Computed values

We ran r²SCAN+SOC on the (101) surface of MgZr2Ir3 (space group P4/mmm) (12.4 Å film) and found that its density of states N(E) averaged over approximately EF ± 0.2 eV is 0.470 states/eV per atom.